Simulation summary

Compound  Case  Theory  Remark  Position of the band's lowest-lying mode in the harmonic approximation [cm⁻¹]  Position of the band's highest-lying mode in the harmonic approximation [cm⁻¹]
amorphous SiO$_{2}$ surface with 4.1 OH groups per nm²  band of the rock of CH3 bonded to O (mixed with the bend of OH bonded to Si; 7 modes per cell) at the reacting site before the step O-H* + O-Hf(OMe)3* → (O)2Hf(OMe)2* + MeOH (earlier: Hf(OMe)4 monomer binds at O-H and loses OMe as MeOH), 1.5 nm² cell  r2SCAN+rVV10  such values missed their lab check in r2SCAN+rVV10; one small patch, and a learned potential made the glass  1173  1193